Computed values

Calculations on aqueous Hf–N bond cleavage by HF and H3O⁺ in the HfF3-NH2 cluster model of an oxidized hafnium nitride surface (route starting with metal binding of the new group, in 1 M pre-associated etchant with 3 extra explicit solvent waters) with LC-ωPBE-D3(BJ)/SMD//B3LYP-D4 (remark: this method missed its lab check; includes the metal's uptake of water; the metal may hold too few waters) yield a ΔGRC relative to isolated reactants (T = 25 °C) of -169.2 kJ mol⁻¹, a G_rel of the Hf–F bond-forming, H-transfer transition state TS1 (25 °C, zero at separated reactants) of -147.6 kJ mol⁻¹, a Gibbs free energy of the intermediate (bond intact, new non-water ligand on the metal) relative to the separated reactants at 25 °C of -191.3 kJ mol⁻¹, a Gibbs free energy of TS2 (Hf–N bond cleavage with 2 H transfers) relative to the separated reactants at 25 °C of -138.9 kJ mol⁻¹ and a G_rel of the product complex (25 °C, reference: infinitely separated reactants) of -240.6 kJ mol⁻¹.
With r2SCAN-D4/SMD//B3LYP-D4, we obtain for the attack of two HF molecules in water that cleaves the Si–N bond of Si(CH3)2(NH2)-NHSiH3 (a molecular model of SiCN) (extra explicit H2O: 3, etchant: 1 mol/L, preassociated, mechanism: associative) (remark: this method missed its lab check) a ΔGRC relative to isolated reactants (T = 25 °C) of -25.4 kJ mol⁻¹, a G_rel of the Si–F bond-forming, H-transfer transition state TS1 (25 °C, zero at separated reactants) of 11.5 kJ mol⁻¹, a Gibbs free energy at 25 °C of adduct intermediate Int1 referenced to the infinitely separated reactants of -32.4 kJ mol⁻¹, a TS2 free energy vs. free reactants (2 H transfers, 25 °C) of -19.9 kJ mol⁻¹, a free energy of intermediate 2 (an adduct) with respect to the isolated reactants at 25 °C of -40.6 kJ mol⁻¹ and a ΔG(separated reactants → Si-N cleavage TS3) at 25 °C of -12.8 kJ mol⁻¹.
With PBE0-D3(BJ)/SMD//B3LYP-D4, we obtain for the reaction of aqueous HF with Si(SiH3)3-H (a cluster model of silicon) that breaks the Si-H bond (no additional explicit H2O molecules, 1 mol/L etchant, direct route without an adduct) (remark: this method missed its lab check) a ΔGRC relative to isolated reactants (T = 25 °C) of 14.9 kJ mol⁻¹, an activation free energy ΔG‡ for Si–H scission with Si–F bond formation and H transfer at 25 °C (referenced to infinitely separated reactants) of 174.8 kJ mol⁻¹ and a G_rel of the product complex (25 °C, reference: infinitely separated reactants) of -46.5 kJ mol⁻¹.
With LC-ωPBE-D3(BJ)/SMD//B3LYP-D4, we obtain for the cleavage of the Ge–Si bond by HF in water for the Ge(OH)F2-SiH3 cluster model of SiGe (microsolvated by 3 extra waters, 1 mol/L etchant, associative route) (remark: this method missed its lab check) a ΔGRC relative to isolated reactants (T = 25 °C) of 26.4 kJ mol⁻¹, a Gibbs free energy of the intermediate (adduct) relative to the separated reactants at 25 °C of 22.3 kJ mol⁻¹, a ΔG‡ of the second TS (Ge–Si scission with H transfer, 25 °C) measured from the separated reactants of 194.6 kJ mol⁻¹ and a G_rel of the product complex (25 °C, reference: infinitely separated reactants) of 6.4 kJ mol⁻¹.
With LC-ωPBE-D3(BJ)/SMD//B3LYP-D4, we obtain for the aqueous cleavage of the Si-O bond of Si(OH)2-O in the ring Si(OH)2O(SiH2O)3 (a cluster model of SiO2) by H3PO4 with H3O⁺ (3 further explicit waters, etchant at 1 mol/L, its parts already together, associative path) (remark: this method missed its lab check) a ΔGRC relative to isolated reactants (T = 25 °C) of 29.7 kJ mol⁻¹, a G_rel of the Si–O bond-forming, H-transfer transition state TS1 (25 °C, zero at separated reactants) of 61.4 kJ mol⁻¹, a Gibbs free energy at 25 °C of adduct intermediate Int1 referenced to the infinitely separated reactants of 45.0 kJ mol⁻¹, a free energy of intermediate 2 (an adduct) with respect to the isolated reactants at 25 °C of 58.1 kJ mol⁻¹, a ΔG of TS3 vs. separated reactants (Si-O bond breaking, 2 H transfers, 25 °C) of 63.4 kJ mol⁻¹ and a G_rel of the product complex (25 °C, reference: infinitely separated reactants) of 35.7 kJ mol⁻¹.
With ωB97M-V/C-PCM//B3LYP-D4, we obtain for neutral aqueous hydrolysis of Si(OH)F2–OSiH3 (a cluster mimicking SiO2) at the Si–O bond (1 additional explicit water molecule(s), neat water, associative pathway) (remark: this method missed its lab check) a ΔGRC relative to isolated reactants (T = 25 °C) of 7.6 kJ mol⁻¹, a G_rel of the 1st TS (forming Si–O bond, 25 °C, zero at separated reactants) of 27.7 kJ mol⁻¹, a Gibbs free energy at 25 °C of adduct intermediate Int1 referenced to the infinitely separated reactants of 29.3 kJ mol⁻¹, a ΔG‡(TS2, H transfer) measured from the separated reactants at 25 °C of 79.1 kJ mol⁻¹, a free energy of intermediate 2 (an adduct) with respect to the isolated reactants at 25 °C of 69.2 kJ mol⁻¹ and a relative Gibbs energy of intermediate 3 (adduct, 25 °C, separated reactants = 0) of 42.2 kJ mol⁻¹.
Calculations on Si-Ge bond oxidation in an aqueous medium with H2O2 as the oxidizing agent (SiGe represented by a Si(GeH3)(OH)2-GeH3 cluster) (1 extra explicit H2O, etchant concentration 1 mol/L, multi-step oxidative route) with PBE0-D3(BJ)/SMD//B3LYP-D4 (remark: this method missed its lab check) yield a ΔGRC relative to isolated reactants (T = 25 °C) of 20.2 kJ mol⁻¹, a G_rel of the 1st TS (Si–O formation with 2-fold H transfer, 25 °C, separated reactants as reference) of 102.0 kJ mol⁻¹, a Gibbs free energy of the intermediate (adduct) relative to the separated reactants at 25 °C of 69.5 kJ mol⁻¹, a ΔG(TS2) vs. separated reactants (Ge–O forming, Si–Ge and O–O breaking, H transfer, 25 °C) of 74.8 kJ mol⁻¹ and a G_rel of the product complex (25 °C, reference: infinitely separated reactants) of -439.7 kJ mol⁻¹.
With ωB97M-V/SMD//B3LYP-D4, we obtain for the aqueous cleavage of the Si-O bond of Si-OH at a corner of the cube Si8O12, whose other corners bear H (a cluster model of SiO2) by acid hydrolysis with H3O⁺ (3 further explicit waters, etchant at 1 mol/L, associative path) (remark: this method missed its lab check; probably too high, as the hydronium must stay beside the bond) a ΔGRC relative to isolated reactants (T = 25 °C) of 38.0 kJ mol⁻¹, a G_rel of the 1st TS (Si–O formation with 2-fold H transfer, 25 °C, separated reactants as reference) of 87.5 kJ mol⁻¹, a Gibbs free energy of the intermediate (adduct) relative to the separated reactants at 25 °C of 83.3 kJ mol⁻¹, a Gibbs free energy of TS2 (Si–O bond cleavage with 2 H transfers) relative to the separated reactants at 25 °C of 91.7 kJ mol⁻¹ and a G_rel of the product complex (25 °C, reference: infinitely separated reactants) of 36.7 kJ mol⁻¹.
With ωB97M-V/SMD//B3LYP-D4, we obtain for H2PO4⁻-induced splitting of Si(CH3)2(NH2)-NHSiH3 (SiCN model cluster) at its Si–N bond under aqueous conditions (microsolvated by 3 extra waters, 1 mol/L etchant, associative route) (remark: this method missed its lab check) a ΔGRC relative to isolated reactants (T = 25 °C) of 7.4 kJ mol⁻¹, a G_rel of the 1st TS (forming Si–O bond, 25 °C, zero at separated reactants) of 40.3 kJ mol⁻¹, a Gibbs free energy at 25 °C of adduct intermediate Int1 referenced to the infinitely separated reactants of -3.4 kJ mol⁻¹, a ΔG‡(TS2, H transfer) measured from the separated reactants at 25 °C of 20.1 kJ mol⁻¹, a free energy of intermediate 2 (an adduct) with respect to the isolated reactants at 25 °C of -5.8 kJ mol⁻¹ and a ΔG(separated reactants → Si-N cleavage TS3) at 25 °C of 2.6 kJ mol⁻¹.
With ωB97M-V/C-PCM//B3LYP-D4, we obtain for the aqueous cleavage of the In-N bond of In(OH)2(H2O)-NHIn(OH)2(H2O) (a cluster model of InN) by HF2⁻ (3 further explicit waters, etchant at 1 mol/L, a path on which the metal first binds the new group) (remark: this method missed its lab check; includes the metal's uptake of water; the metal may hold too few waters; forms with a further bridge, which can be much lower, were left out) a ΔGRC relative to isolated reactants (T = 25 °C) of -69.2 kJ mol⁻¹, a ΔG of TS2 vs. separated reactants (In–F formation, 25 °C) of -57.0 kJ mol⁻¹ and a ΔG(separated reactants → In-N cleavage TS3) at 25 °C of -33.3 kJ mol⁻¹.
Calculations on NH2O⁻-induced splitting of Ge(SiH3)2(OH)-SiH3 (SiGe model cluster) at its Ge–Si bond under aqueous conditions (microsolvated by 3 extra waters, 1 mol/L etchant, associative route) with LC-ωPBE-D3(BJ)/SMD//B3LYP-D4 (remark: this method missed its lab check) yield a ΔGRC relative to isolated reactants (T = 25 °C) of 0.9 kJ mol⁻¹, a G_rel of the Ge–O bond-forming, H-transfer transition state TS1 (25 °C, zero at separated reactants) of 18.2 kJ mol⁻¹, a Gibbs free energy at 25 °C of adduct intermediate Int1 referenced to the infinitely separated reactants of 16.0 kJ mol⁻¹, a Gibbs free energy of the second intermediate (bond cleaved, new group on the central atom) relative to the separated reactants at 25 °C of 91.9 kJ mol⁻¹, a free energy of the H-transfer transition state TS3 relative to the isolated reactants at 25 °C of 98.1 kJ mol⁻¹ and a G_rel of the product complex (25 °C, reference: infinitely separated reactants) of 4.7 kJ mol⁻¹.
With ωB97M-V/C-PCM//B3LYP-D4, we obtain for F⁻-induced Si–O bond scission in Si(OSiH3)(CH3)2–OSiH3 (low-k SiCOH cluster model) in aqueous solution (microsolvated by 3 extra waters, 1 mol/L etchant, associative route) (remark: this method missed its lab check) a ΔGRC relative to isolated reactants (T = 25 °C) of 46.2 kJ mol⁻¹, a Gibbs free energy of the intermediate (adduct) relative to the separated reactants at 25 °C of 61.8 kJ mol⁻¹, a ΔG‡(TS2) with respect to the separated reactants for Si–O bond scission at 25 °C of 81.2 kJ mol⁻¹ and a G_rel of the product complex (25 °C, reference: infinitely separated reactants) of 64.6 kJ mol⁻¹.
With PBE0-D3(BJ)/SMD//B3LYP-D4, we obtain for the aqueous cleavage of the Si-N bond of Si(OPO(OH)2)(OH)2-NHSiH3 (a cluster model of nitride in phosphoric acid) by HF2⁻ with NH4⁺ (extra explicit H2O: 3, etchant: 1 mol/L, preassociated, mechanism: associative) (remark: this method missed its lab check) a ΔGRC relative to isolated reactants (T = 25 °C) of -11.5 kJ mol⁻¹, a G_rel of the Si–F bond-forming, H-transfer transition state TS1 (25 °C, zero at separated reactants) of 10.4 kJ mol⁻¹, a Gibbs free energy of the intermediate (adduct) relative to the separated reactants at 25 °C of -43.5 kJ mol⁻¹, a ΔG‡(TS2) with respect to the separated reactants for Si–N bond scission at 25 °C of -28.8 kJ mol⁻¹ and a G_rel of the product complex (25 °C, reference: infinitely separated reactants) of -83.9 kJ mol⁻¹.
Calculations on the oxidation of the Si–Ge bond in the SiGe cluster model SiH2(GeH3)-GeH3 by HO2⁻ in water (multistep oxidation in 1 M etchant with 6 extra explicit solvent waters) with ωB97M-V/SMD//B3LYP-D4 (remark: this method missed its lab check) yield a ΔGRC relative to isolated reactants (T = 25 °C) of 20.7 kJ mol⁻¹, a G_rel of the 1st TS (forming Si–O bond, 25 °C, zero at separated reactants) of 39.0 kJ mol⁻¹, a Gibbs free energy of the intermediate (adduct) relative to the separated reactants at 25 °C of 22.3 kJ mol⁻¹, a ΔG(TS2) vs. separated reactants (Ge–O forming, Si–Ge and O–O breaking, H transfer, 25 °C) of 56.7 kJ mol⁻¹ and a G_rel of the product complex (25 °C, reference: infinitely separated reactants) of -412.6 kJ mol⁻¹.
With ωB97M-V/SMD//B3LYP-D4, we obtain for Si-C bond rupture in the Si(OH)3-CF3 model cluster by HF(aq), representing a pristine or plasma-processed low-k film (microsolvated by 3 extra waters, 1 mol/L etchant, associative route) (remark: this method missed its lab check) a ΔGRC relative to isolated reactants (T = 25 °C) of 15.8 kJ mol⁻¹, a G_rel of the 1st TS (Si–F formation with 2-fold H transfer, 25 °C, separated reactants as reference) of 30.8 kJ mol⁻¹, a Gibbs free energy of the intermediate (adduct) relative to the separated reactants at 25 °C of -1.6 kJ mol⁻¹, a second transition-state free energy at 25 °C for silicon–carbon bond cleavage with 3 hydrogen transfers, referenced to infinitely separated reactants of 77.3 kJ mol⁻¹ and a G_rel of the product complex (25 °C, reference: infinitely separated reactants) of -126.0 kJ mol⁻¹.
Calculations on the aqueous cleavage of the Si-C bond of Si(OH)F2-CH3 (a cluster model of a low-k organosilicate) by HF with H3O⁺ (3 further explicit waters, etchant at 1 mol/L, its parts already together, associative path) with ωB97M-V/C-PCM//B3LYP-D4 (remark: this method missed its lab check) yield a ΔGRC relative to isolated reactants (T = 25 °C) of 27.4 kJ mol⁻¹, a G_rel of the Si–F bond-forming, H-transfer transition state TS1 (25 °C, zero at separated reactants) of 56.0 kJ mol⁻¹, a Gibbs free energy of the intermediate (adduct) relative to the separated reactants at 25 °C of 55.8 kJ mol⁻¹, a Gibbs energy of the second transition state relative to the separated reactants, Si–O forms, Si–C breaks and H transfer, 25 °C of 156.9 kJ mol⁻¹ and a G_rel of the product complex (25 °C, reference: infinitely separated reactants) of -61.3 kJ mol⁻¹.